We ran optB88-vdW//rev-vdW-DF2 on the reaction TaBr₅(g) + 9/2 SiH₂Cl₂(g) → TaSi₂(s) + 5/2 SiBr₂(g) + 9 HCl(g) (remark: this method missed its lab check, putting depositions too far uphill) and found that its reaction energy without zero-point or thermal corrections is 9.63 eV, its free energy change of the reaction at 200 °C, 1 bar of each gas is 5.54 eV, its free energy change of the reaction at 300 °C, 1 bar of each gas is 4.75 eV and its free energy change of the reaction at 400 °C, 1 bar of each gas is 3.95 eV. We ran RPBE//r2SCAN+rVV10 on the removal of one surface atom as Rh(g) on clean Rh(100) surface after uptake of 0.9 Cl atoms/nm² (1.15 nm² surface cell) (remark: not checked against measurements; an upper bound) and found that its E_removal (easiest site found, any ligands from the surface) is 5.27 eV. When gaseous Mg(NH2) (name: amidomagnesium) is calculated with binary-encounter-Bethe (BEB) theory on Hartree-Fock orbitals with an ωB97M-V threshold (remark: this method missed its lab check), the maximum total electron ionization cross section σ_max is 6.31 Å². We ran r2SCAN meta-GGA on brittle cleavage parallel to the (001) crystallographic plane of SnAg₃ (space group Pmmn) (D0a structure, axes b < c < a, cleaved between planes 1.75 Å apart, mixed Ag/Sn termination on both surfaces) (remark: not checked against measurements) and found that its Griffith work of fracture after relaxation in a 1×1 in-plane cell (both fracture surfaces together) is 1.389 J m-2, its unrelaxed cleavage energy (total for both faces) is 1.432 J m-2, its peak tensile stress in unrelaxed cleavage is 8.86 GPa, its opening displacement at peak traction is 0.6 Å and its unrelaxed work of separation per bond broken is 0.22 eV. We ran rev-vdW-DF2 on Re_4 cluster on monolayer MoS₂ (adsorption only, no surface reaction) (remark: the same calculation in r2SCAN+rVV10 missed its lab check; rests on an intact structure that is metastable against reacting with the surface; the program warned about an electronic state) and found that its energy difference between heaped or upright and flat-lying structures (former minus latter) is -1.49 eV. When N₂H₄ adsorbed on Ir(111) precovered with 2.5 Me-amd per nm² (1.61 nm² cell, Me-amd: N,N'-dimethylacetamidinate) is calculated with rev-vdW-DF2, the minimum adsorbate–surface N–Ir distance is 2.13 Å, the r_max(N–H), adsorbate-internal bonds is 1.04 Å and the N–N bond distance in the adsorbate is 1.46 Å. When N on O's site next to Y on Al's site in α-Al2O3 (space group R-3c) (charge 0, spin 1/2, about C1 symmetry, nucleus: O with 4 Al at 1.86 to 1.98 Å, 2.63 Å from the atom with the most spin) is calculated with r2SCAN on HSE06 geometries, the ¹⁷O quadrupole coupling constant is 2.17 MHz and the integrated spin magnetization in the atom's Voronoi volume is 0.034 electrons. When Cl migration by the interstitial mechanism in Ni3Si (space group Pm-3m) is calculated with RPBE on rescaled r2SCAN geometries (remark: not checked against measurements; the small cell strains the interstitial, raising its energy; the small cell strains the saddle, raising its energy; reaching this path from the most stable site may cost more), the activation barrier for 3D migration neglecting zero-point vibrational energy is 0.12 eV and the 3D diffusion barrier with r2SCAN zero-point correction is 0.11 eV.